1. oxygen adsorbed on +4%-strained Pd(111) with a subsurface Pt layer: the mean of r²SCAN and BEEF-vdW Ead of O at 1/4 ML coverage -1.45 eV, differential O chemisorption energy (1/4 → 1/2 ML) -0.91 eV, E_ads(O) from 1/2 to 1 ML 0.13 eV, work function change at 1/4 ML 0.69 eV, O–surface stretching frequency at 1/4 ML 415 cm-1, energy cost of switching the first and second atomic layers with O on the surface 0.078 eV per atom